Computed values

crystal  case  functional  remark  result
otherwise clean Si (001)-2×1 surface with +3.0% in-plane lattice strain  reaction PH2* → PH* + H* (decomposition of an adsorbed fragment; the group's H moves to a surface Si atom that is two bonds from its site, and its P atom bonds to a surface Si atom that is two bonds from its site) at the two atoms of one dimer (Si-PH2 and Si-H), surface supercell of 2.51 nm²  RPBE//r²SCAN+rVV10  r2SCAN+rVV10 missed its lab check on barriers; a bare dimer is flat rather than buckled in some state; a spin crossing wasn't calculated; a structure isn't fully relaxed; its electronic state is in doubt; on this stretched face a flat dimer may be lower  reverse barrier 1.21 eV
alpha-cristobalite SiO2 (101) surface, single silanol coverage 4.9 /nm²  reaction O-Hf(NEtMe)3* + AcOH → O-Hf(NEtMe)2(OAc)* + HNEtMe (co-reactant's ligand exchange; following O-H* + Hf(NEtMe)4 → O-Hf(NEtMe)3* + HNEtMe; the grafted Hf is bonded to one O and one OH of the surface), surface supercell of 1.63 nm²  ωB97M-V//r²SCAN+rVV10  r2SCAN+rVV10 missed its lab check on barriers; a higher saddle may lie on the way; other bonds change too; the saddle may be that of another motion  reverse barrier (from the adsorbed products) 1.60 eV
Si0.5Ge0.5(100)(2×1) with two H per dimer (one on each atom)  etch step (*Si)SiH3 + *Ge-H → *Si + *Ge + SiH4(g) (SiH4 leaving, with a neighbour's H; once the site has reacted with 2 H2), cleaving the 2.35 Å bond of the Si initially bound to H (1.48, 1.48, 1.49 Å) and a second Si (2.35 Å), 1.22 nm² slab cell  HSE06-D3(BJ)//r²SCAN+rVV10 with a ωB97M-V cluster correction  r2SCAN+rVV10 missed its lab check on barriers; may include the relief of strain in an etched pit; one random arrangement of the alloy  reverse barrier (from the adsorbed products) 0.31 eV
a regular Si-N bond near the interface of nitrided SiO2 on Si(001)  1.5 Å into the amorphous SiO2 from interface 1, total charge 0, reaction: Si-N + H2 → Si-H + H-N  r²SCAN+rVV10  one path at one site in one model; may include a change elsewhere in the stack; not checked against measurements  reverse barrier 1.76 eV
silicon dangling bond with two Si neighbors and one O neighbor, near the interface of a HfO2/SiO2 bilayer on Si(001)  0.6 Å into the Si from interface 1, the upper (001) face of Si against SiO2, total charge 0, reaction: Si• + H2O → Si-OH + H  LC-ωPBE  one path at one site in one model; the released atom ends up bonded, not free; an end point may not be fully relaxed; the path dips below its end; not checked against measurements  reverse barrier 0.84 eV
dangling bond of a carbon antisite (top-layer silicon site, bonded to three carbon atoms) near the polar-face 4H-SiC–SiO2 interface of model 4  0.9 Å into the 4H-SiC from interface 1, the Si face, (0001), of 4H-SiC against SiO2, total charge 0, reaction: C-H + H2O → C-OH + H2  r²SCAN+rVV10  one path at one site in one model; the products have a lower arrangement; not checked against measurements  reverse barrier 1.71 eV; reaction energy (final less initial state) 2.93 eV
H-covered GaN(0001) surface  reaction In(CH3)3(g) + H* → In(CH3)2* + CH4(g) (exchange with a surface group; the molecule's C atom bonds to the surface group's H atom, and the rest of the molecule stays on the surface) at a surface Ga atom, three out of four top-layer atoms carry H, 1.05 nm² simulation cell  r²SCAN+rVV10  not checked against measurements; other bonds change too; the product isn't quite the equation's  reverse barrier (from the adsorbed products) 0.96 eV
fluorinated monoclinic HfO2(-111), with 18.3 F per nm²  etch step *HfF5 + *O + HF(g) + H2O(g) → *HfF5-F + *O-H + H2O(g) (HF splitting its H-F bond over HfF5 and O, with H2O as the proton's relay), 1.31 nm² cell  r²SCAN+rVV10  not checked against measurements; a barrierless path may exist; a higher saddle may lie on the way; other bonds change too; the product isn't quite the equation's; the saddle covers only a later part of the step; the saddle covers only part of the step; the saddle may be that of another motion; the surface is metastable, as it has a lower form  reverse barrier (from the adsorbed products) 0.03 eV